PBEsol+U run on AgBiFe2O6(O2) [P1, No. 1] (remark: signs depend on the cell's orientation) finished: piezoelectric strain coefficient d21 = -4.1 pC/N, piezoelectric strain coefficient d22 = -14.3 pC/N, piezoelectric strain coefficient d23 = 10.2 pC/N, piezoelectric strain coefficient d24 = -39.5 pC/N, piezoelectric strain coefficient d25 = -13.1 pC/N, piezoelectric strain coefficient d26 = 14.7 pC/N
r2SCAN run on La4Bi2O9 [P1, No. 1] (remark: signs depend on the cell's orientation) finished: piezoelectric strain coefficient d21 = 3.2 pC/N, piezoelectric strain coefficient d22 = -8.3 pC/N, piezoelectric strain coefficient d23 = -1.2 pC/N, piezoelectric strain coefficient d24 = 5.5 pC/N, piezoelectric strain coefficient d25 = 60.4 pC/N, piezoelectric strain coefficient d26 = -27.6 pC/N